Simulation summary

crystal  symmetry  system  experimental value  theory  remark  calculated band gap [eV]
X2-scandium monosilicate  -  ε_biax = +1.5% in the (001) plane, all other strains zero  -  GW (G₀W₀@r2SCAN)  -  7.05
Na2AlFeO4  P2/m  -  -  PBEsol+DMFT  -  4.21
C16H4F6P2O2  P-1  -  -  HSE06+D3(BJ)  -  2.15
TiGa3  Pm-3m  -  TiGa3 (tetragonal, I4/mmm): band gap 0 eV (a metal, no gap)  DFT-HSE06  -  0.00
Na4SnP2  R-3m  -  -  DFT (LDA)  -  0.00
CrCo4Al3  P4/mmm  -  -  LDA+SOC  -  0.00
NiAg5In4  C2/m  -  -  DFT-PBEsol  -  0.00
Ru3Co  Imm2  -  -  DFT-PBEsol  -  0.00
Mn2Ir4TlAl  P4/mmm  -  -  PBEsol+DMFT  not the ground state  0.00
ZrPt2Se6  C2/m  (001)-plane biaxial strain: +2.4%  -  PBEsol0  -  1.51
CoPt2Cu  P4/mmm  -  -  BEEF-vdW  -  0.00
LiHfPd2  Fm-3m  on the lattice of MgHfPd2  -  r2SCAN-L  -  0.00
Zr2WMoS8  Pmm2  -  -  r2SCAN+rVV10  -  0.00
Pd2Ge  P4/nmm  +2.4% biaxial strain in the (001) plane, other dimensions held  -  DFT-PBEsol  -  0.00
Ba2CuAgSb2  P-6m2  -1% [11-20] uniaxial strain  -  WC  -  0.00
TlCaSbCl6  P312  on the lattice of CsCaSbCl6  -  DFT-r2SCAN  -  3.54
NbPt2Se4STe  Cm  -  -  DFT-r2SCAN  -  0.00
C10H22MnN4O16P4  P-1  at 7.5 GPa  -  DFT-HSE06  -  4.49
C18H10Cl2P2O4  P2_1/c  -  -  PBEsol+D3(BJ)  -  0.00
Ge2HfSe2Te2  C2/m  -  -  TASK  doubtful: the gap is so narrow that the bands may be crossed or inverted  0.11
Ga7PAs6  R3m  on the lattice of Al7PAs6  -  DFT-PBEsol  -  0.47
Nb2RhCu3Al2  P3m1  -  -  DFT-HSE06  -  0.00
MgZn5Se6  R3  -  -  DFT-r2SCAN  -  2.09
FePdMn2N  P4/mmm  -  -  DFT-r2SCAN  -  0.00